Calculated properties

- rocksalt zirconium mononitride, iron-for-zirconium substitution (Fe_Zr), on 1 of 16 sublattice sites: MACE-MPA-0 (machine-learned potential) substitution energy 3.47 eV
- In3CoY8 in P63mc, hexagonal: BEEF-vdW calculated HOMO-LUMO gap 0.000 eV
- AlCoRh2, film, in (11-20) orientation,, thickness ≈ 8 Å, Pt substituted for the outermost Al: WC WF 4.56 eV
- Hg4CdSeTe4 (010) surface in Imm2, orthorhombic, thickness t = 4.6 Å: LDA (remark: doubtful: it includes the strain energy of another functional's geometry) surface energy per unit area 0.24 J m⁻²
- Hf3Ti4C3N4 in I4mm, tetragonal, oxygen-for-nitrogen substitution (O_N) (site 2 of 4), dopant: O, 25%: r2SCAN+SOC mean density of states in a window of roughly ±0.4 eV centred on EF 0.333 states/eV per atom
- Mg2Pt6B in Fm-3m, Cd substituting for Mg, 1 in 8: optPBE-vdW (remark: doubtful: it includes the strain energy of another functional's geometry) substitution energy 1.56 eV
- Ti2WSi2 in P4/mbm, neutral W vacancy, 30-atom cell: HSE06 mean density of states in a window of roughly ±0.4 eV centred on EF 0.352 states/eV per atom
- Al3MgCa2 in R-3m, rhombohedral, tin-for-aluminum substitution (Sn_Al), on 1 of 24 sublattice sites: r2SCAN substitution energy -0.46 eV
- NaICl2 in R-3m, rhombohedral, neutral iodine-on-sodium antisite defect (I_Na), 28-atom supercell, elemental reference states: r2SCAN formation energy 4.93 eV
- Rh2LaP2 in P3221, trigonal, neutral hydrogen interstitial (H_i), supercell of 30 atoms: r2SCAN maximum atomic displacement in the host lattice 0.397 angstrom
- zincblende zinc telluride, silicon-for-zinc substitution (Si_Zn), on 1 of 16 sublattice sites: r2SCAN substitution energy 2.92 eV
- VLiRb2F6 in Fm-3m, cubic: r2SCAN a 8.177 angstrom [observed: a = 8.248 Å (cubic elpasolite, high-pressure form)]
- manganese(II) hexafluorotitanate (MnTiF6) in Fm-3m, cubic, (001) surface plane, thickness t = 15.8 Å: PBEsol electron affinity 5.19 eV
- FeMn4Ta5 (110) surface in P4/mmm, tetragonal, thickness t = 6.4 Å: PBEsol mean nearest-neighbour distance 2.554 angstrom, slab thickness between the outermost nuclei 4.337 angstrom, minimum interatomic distance 2.463 angstrom
- Pd2Ni6N in Fm-3m: LDA (remark: doubtful: it includes the strain energy of another functional's geometry) E_form -0.03 eV atom⁻¹
- Au9CuIn2 in P4/mmm, Ga substituting for Au (site 4 of 4), 1 in 18: SOGGA11 (remark: doubtful: it includes the strain energy of another functional's geometry) substitution energy -0.11 eV